DFT results

1. aminated m-HfO2(001) holding bridging NH2 and bridging OH at 3.8 and 3.8 per nm² respectively, recoil ejection of H from the surface, kick along the outward normal to the H atom, which has 1 H-N bond to the surface and is outermost, 1.06 nm² cell at 0 K, one trajectory after a recoil of 5.673 eV: r2SCAN molecular dynamics atomic-sphere-projected spin magnetic moment of the hydrogen at 1.75 fs into the trajectory 0.00 μ_B, atomic-sphere-projected spin magnetic moment of the hydrogen at 4.16 fs into the trajectory 0.23 μ_B, atomic-sphere-projected spin magnetic moment of the hydrogen at 7.81 fs into the trajectory 0.34 μ_B, atomic-sphere-projected spin magnetic moment of the hydrogen at 13.73 fs into the trajectory 0.37 μ_B, atomic-sphere-projected spin magnetic moment of the hydrogen at 20.73 fs into the trajectory 0.38 μ_B, atomic-sphere-projected spin magnetic moment of the hydrogen at 28.01 fs into the trajectory 0.38 μ_B